DFT results

Compound & Symmetry & System & measured & Method & Remark & Result \\
\hline
Sc2O & #164 & (11-20) face & - & r²SCAN & - & work function 3.21 eV \\
Cu8Ti15TaO40 & P1 & - & - & HSE & - & density 4.97 g/cm³; energy above competing phases 68 meV/atom \\
Cu2ZnSnTe2Se2 & C2 & - & - & HSE06+D3 & - & calculated band gap 0.78 eV \\
CoTh3Te2 & #63 & - & - & r²SCAN & - & density 10.45 g/cm³; energy above competing phases 223 meV/atom; cohesive energy 5.28 eV/atom; states at Fermi level 0.67 per eV per atom \\
Ag2HgSiTe3Se & #8 & Cd_Si & - & the study of a defect in DD-RSH-CAM (with r2SCAN+rVV10's lattice and size correction) & - & defect's acceptor level by DD-RSH-CAM, above the valence-band top 0.10 eV; defect's deepest level by DD-RSH-CAM, from the nearer band edge 0.38 eV \\
Y6SnS4 & #63 & - & - & r²SCAN & - & volume 23.5 Å³ per atom \\
chalcopyrite AgAlSe2 & I-42d & - & - & r2SCANh & - & net moment 0.00 μB per atom \\
Ba3Nb4O12 & #229 & (100) face & - & r2SCAN+rVV10 & - & surface energy 1.24 J/m² \\
SrPd5 & #191 & - & - & GGA-PBEsol & - & mean surface energy of the equilibrium shape 1.491 J/m²; share of the equilibrium shape on its main form of face 29 %; flatness of the equilibrium shape 1; elongation of the equilibrium shape 1.14; sphericity of the equilibrium shape 0.98; formation energy of a 5 nm particle -0.137 eV per atom \\
Sc3MoO6 & #148 & - & - & r2SCAN+U+rVV10 & - & elongation of the equilibrium shape 1; flatness of the equilibrium shape 1.032; mean surface energy of the equilibrium shape 1.71 J/m²; formation energy of a 5 nm particle -3.264 eV per atom; sphericity of the equilibrium shape 0.95 \\
Gd2Mo4O15 & #14 & - & - & r2SCAN+U & - & bulk modulus 45 GPa \\
Hg4Te3Se & P-4m2 & - & - & r2SCAN+rVV10 & - & share of the equilibrium shape on {001} 15.2 % \\
Sc5Sb4S & #139 & - & - & r2SCAN+rVV10 & - & calculated band gap 0.00 eV \\
Ba3SrZr4O12 & I4/mmm & - & - & r2SCAN+rVV10 & - & calculated band gap 3.74 eV \\
Na2ZnCl2F2 & I4/mmm & - & - & HSE & - & calculated band gap 6.01 eV \\
Sc3AlC4 & #71 & - & - & GGA-PBEsol & - & density 3.85 g/cm³; energy above competing phases -42 meV/atom; states at Fermi level 0.23 per eV per atom \\
Cs6K3AlSb4 & #194 & (10-12) face & - & the study of adsorption in HSE06+D4 (starting from r2SCAN+rVV10's structures) & - & adsorption energy of C by HSE06+D4 4.76 eV \\
Tb3Se2 & #166 & V_Se (q = 0) & - & r2SCAN+rVV10 & 4f moments left out & change of the net moment by a vacancy -0.31 μB \\
B20 CoSi & - & (100) face, spin-unpolarized & CoSi (P213): work function = 4.87 eV (polycrystal) & LDA & - & work function 4.81 eV \\
Fe3Ni12Ge & P4/mmm & (114) surface & - & r²SCAN & - & work function 5.01 eV \\
Ag2HgSnTeSe3 & Cm & - & - & r2SCAN+rVV10 & - & volume 28.8 Å³ per atom \\
Eu2Zn2As3 & #12 & (10-1) face & - & RPBE & - & adsorption energy of N by RPBE 1.36 eV \\
Al4SbAs3 & P-43m & - & - & r2SCAN+rVV10 & - & shear modulus 41 GPa; Young's modulus 102 GPa \\
Ba2Y2O5 & #12 & Fe_i & - & the study of a defect (r2SCAN, against HSE06's band edges) & - & defect's formation energy in mid-gap, under the growth that favours it 1.81 eV; interstitial's formation energy in mid-gap, from its element 1.81 eV \\